| Compound | Space group | Case | Functional | Remark | Result |
|---|---|---|---|---|---|
| BiSSb3Te5 | #6 | uniaxially strained by -1.2% along [001] | r2SCAN+D3(BJ) | - | longest Bi–neighbour distance in the first coordination sphere 3.133 Å; mean transverse normal strain 0.239 % |
| orthorhombic perovskite BiInO3 | #33 | under biaxial strain of +1.5% in the (010) plane, other dimensions fixed | HSE06 | doubtful: two programs disagree under PBEsol | longest Bi–neighbour distance in the first coordination sphere 3.059 Å |